With rev-vdW-DF2, we obtain for the band of the bend of OH bonded to Ge (one mode per cell) at the reacting site before the step Ge-O-H* + HfCl4 → Ge-O-HfCl3* + HCl (earlier: GeCl4 binds at O-H and loses Cl as HCl, then H2O replaces the grafted group's Cl with OH, releasing HCl (three times)) on (101) surface of α-cristobalite SiO₂ with 4.9 Q³ silanols/nm² (slab model with a cell area of 1.6 nm²) (remark: such values missed their lab check in r2SCAN+rVV10) a harmonic frequency of 1274 1/cm. Calculations on the band of the O-H stretch of hydrogen-bonded OH bonded to two Hf (the higher in wavenumber of 2 such; one mode per cell) at the reacting site after the step O-H* + SiCl4 → O-SiCl3* + HCl on hydroxylated (1̄11) face of monoclinic-phase HfO₂ with singly coordinated OH at 2.3 nm⁻² and bridging OH at 2.3 nm⁻² (slab model with a cell area of 1.3 nm²) with GGA-PBEsol (remark: such values missed their lab check in r2SCAN+rVV10; the product may have lower forms) yield a harmonic frequency of 3137 1/cm. With GGA-PBEsol, we obtain for the band of the bend of SiH bonded to three Si (2 modes per cell) beside the reacting site before the step SnH4(g) → SnH3* + H* (at two bonded surface atoms (bare Si and bare Si)) on otherwise hydrogen-covered silicon (110) face (slab model with a cell area of 1.3 nm²) an ω_harm (intensity-weighted mean) of 589 1/cm. With r2SCAN+rVV10, we obtain for a gain peak (mostly the C-H stretch of CH3 bonded to N; the lower in wavenumber of 2 such) in the infrared difference spectrum (after less before, reacting groups only, field normal to the surface, 20 cm-1 line width) of the step SiMe3(NMe2) → SiMe3* + NMe2* on p(2×2)-O on Ru(0001) at a quarter monolayer in hcp hollows (slab model with a cell area of 1.0 nm²) (remark: such values missed their lab check in r2SCAN+rVV10; the product may have lower forms) a harmonic frequency of 2654 1/cm. Calculations on the As_N-Be_Ga associate in GaN (charge 0, Cs symmetry, local vibrational mode: the 2nd highest of 2, in a phonon gap) with PBEsol at r2SCAN's lattice (remark: its lab check passed, but had no case like this) yield a harmonic vibrational frequency of 401 1/cm. Calculations on the band of the symmetric Mo-F stretch of F bonded to Mo (mixed with the Al-O stretch of OH bonded to two Al; bend of OH bonded to two Al; one mode per cell) at the reacting site before the step O-H* + O-MoF5* → (O)2MoF4* + HF (earlier: MoF6 binds at O-H and loses F as HF) on hydroxyl-covered (0001) face of alpha-Al₂O₃ with 15.3 bridged OH groups/nm² (slab model with a cell area of 1.4 nm²) with GGA-PBEsol (remark: such values missed their lab check in r2SCAN+rVV10; less sure, as it couples to atoms that were held) yield a harmonic frequency of 673 1/cm.